Computed values

| Crystal | Space group | Case | Method | Remark | Result |
|---|---|---|---|---|---|
| Al1 Au1 Se4 Sn1 | I-4, tetragonal | - | PBEsol | - | energy of formation -0.40 eV per atom |
| I5 Tl1 Zn2 | C2, monoclinic | - | PBEsol | doubtful | hole mass (harmonic mean over directions) 0.862 m_e |
| Fe5Hg | Cmmm | - | LDA | - | net moment 2.13 μB per atom |
| C2 Li2 Mg1 O6 | R-3, rhombohedral | - | r2SCAN | - | volume 9.0 Å³ per atom |
| Co6 Mn5 Ni1 | Cmmm, orthorhombic | - | r2SCAN | - | net moment 2.21 μB per atom |
| AsOF | Cc | at 4 GPa | HSE06+BSE | - | binding energy of the lowest direct exciton 0.727 eV; energy of the lowest bright exciton 4.659 eV; refractive index at 589 nm with excitons 2.033 |
| Br6 K2 Te1 | I4/m, tetragonal | - | DD-RSH-CAM | - | theoretical smallest direct gap 4.061 eV |
| Ag7Cd | Fm-3m | on the lattice of Ag7In | SevenNet-0 (machine-learned potential) | - | bulk modulus 83 GPa |
| Na4Ga3Ge | Pmm2 | - | r2SCAN | doubtful | lattice constant c 10.26 Å |
| Hg1 Pb1 Te2 | P-4m2, tetragonal | - | HSE06 | - | energy of formation -0.22 eV per atom |
| Mo5 Nb6 Ni1 | Immm, orthorhombic | - | SevenNet-0 (machine-learned potential) | - | bulk modulus 220 GPa |
| S3 Sb4 Se3 | - | 2D sheet | PBEsol | - | hole mass (harmonic mean over directions) 0.350 m_e |
| Ba1 Ca3 S4 | P4/mmm, tetragonal | fixed BaSr3S4 cell | PBEsol | - | bulk modulus 33 GPa |
| Hf4C3 | R-3m | - | r2SCAN+rVV10 | - | theoretical band gap 0.00 eV |
| LiNO3 | R-3c | +1.5% uniaxial strain along [1-100], other dimensions held | SCAN | - | mean electron mass 4.21 electron masses |
| C9H7As3 | P-1, triclinic | - | LDA | - | hole mass (harmonic mean over directions) 1.672 m_e |